formula  space group  method  result
Li3AgS2  #72  r²SCAN  electron mass (along a) 0.42 m_e; electron mass (along c) 0.44 m_e; electron mass (along b) 0.48 m_e
KNaTl2Cl8  #82  r²SCAN+rVV10  electron mass (in the ab plane) 0.55 m_e; electron mass (along c) 0.78 m_e
C3H7N3O4S  #14  r²SCAN+rVV10  electron mass (at 8° from a) 2.4 m_e; electron mass (at 8° from the normal to the ab plane) 5.2 m_e; electron mass (along b) 7.1 m_e
BiCo3O8  P21  r²SCAN+U  electron mass (at 14° from the normal to the bc plane) 13 m_e; electron mass (along b) 13 m_e; electron mass (at 14° from c) 29 m_e
K6InTe4Cl  #186  r²SCAN+rVV10  electron mass (in the ab plane) 0.38 m_e; electron mass (along c) 0.43 m_e
Ag2ZnIn2S5  #8  r²SCAN  electron mass (along b) 0.15 m_e; electron mass (at 23° from the normal to the bc plane) 0.16 m_e; electron mass (at 23° from c) 0.18 m_e
C11H12OS2  #2  r²SCAN+rVV10  electron mass (at 16° from a) 3.1 m_e; electron mass (at 4° from the normal to the ac plane) 9.6 m_e; electron mass (at 15° from c) 15 m_e
NaCaBiCl6  #163  r²SCAN+rVV10  electron mass (in the ab plane) 1.9 m_e; electron mass (along c) 8.4 m_e